Computed values

At the HSEsol level, monoclinic Zn2Hg2STe3 (space group Pm, No. 6) (at 2 GPa) shows a computed energy band gap of 0.19 eV.
At the DFT-PBEsol level, RbScO2 (space group P63/mmc) (-2% uniaxial strain along [1-100]) shows a lowest q = 0 optical phonon frequency ν_opt (minus sign if imaginary) of 70.07 1/cm, an average high-frequency dielectric constant of 4.130 and a n∞ (orientational average) of 2.032.